B2 RhAl in Pm-3m / PET-OMAD-S (machine-learned potential) / G$_H$ 99.10 GPa / Hill-averaged Young's modulus 253.3 GPa / elastic stiffness constant C$_{11}$ 299.4 GPa / elastic stiffness constant C$_{12}$ 135.8 GPa / elastic stiffness constant C$_{44}$ 112.7 GPa / maximum zone-centre phonon frequency ω$_{max}$ of the modelled cell 328.7 cm^-1
hexagonal TiWCo$_6$ in P-6m2 / PET-OMat-S (machine-learned potential) / G$_H$ 114.8 GPa / Hill-averaged Young's modulus 293.2 GPa / elastic stiffness constant C$_{11}$ 387.6 GPa / elastic stiffness constant C$_{12}$ 151.8 GPa / elastic stiffness constant C$_{13}$ 120.3 GPa / elastic stiffness constant C$_{33}$ 408.5 GPa